{"formula": "α-WB", "sg": "I41/amd", "case": "(110) surface, 4.4 Å film", "xc": "GGA-PBEsol", "density of states N(E) averaged over approximately E_F ± 0.4 eV [states/eV per atom]": 0.439}
{"formula": "triclinic ZrHf3O8", "sg": "P1, #1", "xc": "MACE-MPA-0 (machine-learned potential)", "average volume per atom [Å³ per atom]": 11.9}
{"formula": "MgV2O6", "sg": "C2/m", "case": "(110) surface, 6.5 Å film", "xc": "LDA+U", "electron affinity χ [eV]": 4.86}
{"formula": "rhombohedral Ag7CuO4", "sg": "R-3m, #166", "xc": "GGA-PBEsol", "calculated energy separation between the highest filled and lowest empty states [eV]": 0.038}
{"formula": "Hf2TaSi9C12", "sg": "P31m", "xc": "GGA-PBE", "average volume per atom [Å³ per atom]": 11.7}
{"formula": "monoclinic PtSn2S4Se2", "sg": "C2/m, #12", "case": "ultrathin sheet, 1L", "xc": "SevenNet-l3i5+D3(BJ) (machine-learned potential)", "E_f [eV atom⁻¹]": -0.36}
{"formula": "Sc4SeTeS4", "case": "ultrathin sheet", "xc": "MACE-MPA-0 (machine-learned potential)", "mixing energy relative to isostructural Sc4SeTe5 and Sc4SeS5 sheets [meV/atom]": 28.07}
{"formula": "cubic PbSn3S4", "sg": "Pm-3m, #221", "xc": "DFT-LDA", "isotropic shear modulus μ (Hill approximation) [GPa]": 34.15, "Young's modulus (Voigt–Reuss–Hill average) [GPa]": 87.66, "ν (Hill average)": 0.283, "v_L (polycrystal) [km/s]": 4.308, "transverse acoustic velocity v_T in polycrystalline form [km/s]": 2.369, "Debye temperature from elastic constants [K]": 274.1}
{"formula": "monoclinic Tl3NSe2S", "sg": "Cm, #8", "xc": "GGA-PBE", "mixing enthalpy with respect to R3m Tl3NSe3 and R3m Tl3NS3 [meV/atom]": -3.296}
{"formula": "alpha-CV2", "case": "(010) surface, 11.4-Å-thick slab", "xc": "GGA-PBEsol", "workfunction [eV]": 3.62}
{"formula": "hexagonal Ge3C", "sg": "P-6m2, #187", "case": "(11-20) surface, 9.1-Å-thick slab", "xc": "PBE+D3(BJ)", "remark": "doubtful: it includes the strain energy of another functional's geometry", "surface energy γ [J/m^2]": 0.10}
{"formula": "rhombohedral IGZO", "sg": "R3m, #160", "case": "fluorine replacing oxygen (next to 1 Ga and 3 Zn), 1 out of 16", "xc": "SevenNet-l3i5 (machine-learned potential)", "substitution energy [eV]": -0.40}
{"formula": "MgFeF4", "sg": "Cmmm", "case": "(010) surface, 3.4 Å film", "xc": "MACE-MPA-0 (machine-learned potential)", "surface energy γ [J/m^2]": 0.63}
{"formula": "FeB-type titanium monosilicide", "case": "(001) surface, 7.4-Å-thick slab", "xc": "DFT-LDA", "surface energy γ [J/m^2]": 2.86}
{"formula": "tetragonal Ir3V", "sg": "I4/mmm, #139", "case": "(100) surface, 7.6-Å-thick slab", "xc": "GGA-PBEsol", "density of states N(E) averaged over approximately E_F ± 0.2 eV [states/eV per atom]": 0.967}
{"formula": "TaTe4", "sg": "P4/mcc", "case": "(110) surface, 14.1 Å film", "xc": "PET-MAD-S 1.6 (machine-learned potential)", "surface energy γ [J/m^2]": 0.09}